In2Sc3YP2N4 (C2/m) was studied in DFT-LDA (remark: doubtful: it includes the strain energy of another functional's geometry), where its ΔE_mix vs. C2/m YSc3In2N6 and C2/m YSc3In2P6 equals 197.3 meV per atom.
Within DFT-LDA, In2Sc3YP5N (C2/m) (remark: doubtful: it includes the strain energy of another functional's geometry) is found to have a ΔE_mix vs. C2/m YSc3In2N6 and C2/m YSc3In2P6 of 108.5 meV per atom.